First-principles data

Formula & Space group & Case & lab value & Method & Independent-particle refractive index n(λ → ∞) from the HSE06 band structure & Static birefringence Δn (HSE06, IPA) \\
\hline
monoclinic hexaindium heptasulfide & #11 & wavelength: 2000 & - & HSE06 with independent particles, at long wavelengths & 2.844 & 0.068 \\
orthorhombic tantala & #59 & wavelength: 589 & Ta2O5 (phase not stated): refractive index = 2.27 (at 488 nm) & HSE06 with independent particles, at long wavelengths & 2.02 & 0.234 \\
Ga2GeTe & P-4m2 & wavelength: 248 & - & HSE06 with independent particles, at long wavelengths & 3.39 & 0.009 \\